r2SCAN+rVV10 gives amorphous Ta78Ti17Si5 oxide (remark: a learned potential made the glass) a harmonic heat capacity (500 K) of 0.391 J/(g K) and a harmonic heat capacity (600 K) of 0.406 J/(g K).

r2SCAN+rVV10 gives amorphous Hf63Y27Si10 oxide (remark: a learned potential made the glass; this method failed its lab check; its conductivities tend to be low) a Allen-Feldman thermal conductivity (100 K) of 0.404 W/(m K), a Allen-Feldman thermal conductivity (150 K) of 0.554 W/(m K), a Allen-Feldman thermal conductivity (200 K) of 0.666 W/(m K), a Allen-Feldman thermal conductivity (250 K) of 0.745 W/(m K), a Allen-Feldman thermal conductivity (400 K) of 0.871 W/(m K) and a Allen-Feldman thermal conductivity (500 K) of 0.910 W/(m K).

r2SCAN+rVV10 predicts that a-B0.37Si0.37Al0.26O1.69 (remark: a learned potential made the glass) has a mean Born charge (Al) of 2.68 e, a mean Born charge (B) of 2.19 e, a mean Born charge (O) of -1.60 e and a mean Born charge (Si) of 3.19 e.

r2SCAN+rVV10 predicts that amorphous Al70Si19B11 oxynitride with 36% N (remark: a learned potential made the glass) has a density of 2.917 g/cm³, a Young's modulus of 164.900 GPa, a mean coordination of the cations of 4.117, a mean bond length of 1.778 Å and a formation energy of -2.375 eV/atom.

r2SCAN+rVV10 predicts that a-Te0.64Ge0.14Sb0.14As0.08 (remark: a learned potential made the glass) has a mean Born charge (As) of 0.82 e, a mean Born charge (Ge) of 2.15 e, a mean Born charge (Sb) of 3.62 e and a mean Born charge (Te) of -1.36 e.

r2SCAN+rVV10 gives a-Se0.63Ge0.18Sn0.13Sb0.06 (remark: a learned potential made the glass) a density of 4.74 g/cm³.

r2SCAN with HSE06's shift predicts that amorphous Al52Zr21P15Sr12 oxide (remark: a learned potential made the glass) has a calculated Tauc gap of 5.730 eV and a refractive index at 633 nm of 1.745.

r2SCAN+rVV10 predicts that a-Te0.86As0.07Sb0.07 (remark: a learned potential made the glass; its conductivities tend to be high) has a Cahill-Pohl minimum thermal conductivity at 300 K of 0.23 W/(m K), a Cahill-Pohl minimum thermal conductivity at high temperature of 0.23 W/(m K), a longitudinal speed of sound of 2.19 km/s and a transverse speed of sound of 1.18 km/s.

r2SCAN gives amorphous Al64Hf36 oxide (remark: a learned potential made the glass) a static dielectric constant of 12.286.

r2SCAN with HSE06's shift gives a-La0.89Mg0.11O1.45 (remark: a learned potential made the glass) a calculated Tauc gap of 4.818 eV and a refractive index at 633 nm of 2.072.

r2SCAN gives amorphous Fe66Si20B14 (remark: a learned potential made the glass; this method failed its lab check) a vibrational thermal conductivity at 300 K of 0.89 W/(m K).

HSE06 predicts that a substitutional molybdenum impurity at the indium site (Mo_In) in a-O-In (40 at.% In, balance O) (mean over sites) (remark: this method failed its lab check; a learned potential made the glass) has a transition level above valence band (+3/+2) of 1.87 eV and a transition level below conduction band (+3/+2) of 0.25 eV.

r2SCAN+rVV10 gives a-In0.54Sn0.31Zr0.15O1.73 (remark: a learned potential made the glass) a density of 6.54 g/cm³.

HSE06 predicts that Eu on Al's site in amorphous Al3O3N (mean over sites) (remark: this method missed its lab check in oxides; a learned potential made the glass; often inside a band) has a vertical level above valence band (charge 0 to +1) of -0.29 eV and a vertical level below conduction band (charge 0 to +1) of 4.93 eV.

r2SCAN+rVV10 predicts that amorphous Zr63Al22Si8Hf7 oxide (remark: a learned potential made the glass) has a density of 5.13 g/cm³.

r2SCAN+rVV10 gives a-Si0.65Y0.24Al0.11O1.82 (remark: a learned potential made the glass) a density of 3.11 g/cm³.